Q: What does HISS + one-dimensional multiphonon theory with HSE06 coupling give for Rh on the Zn site in wurtzite ZnO (P63mc, hexagonal) (net spin 2 μB at charge +1 and 3 μB at charge 0) (remark: a lower electronic state was found; one vibration describes it poorly; other routes probably dominate; such values missed their lab check badly, and real capture can be far faster)?
A: The σ_n (direct multiphonon, 300 K, q = +1) is 3.9e-15 cm².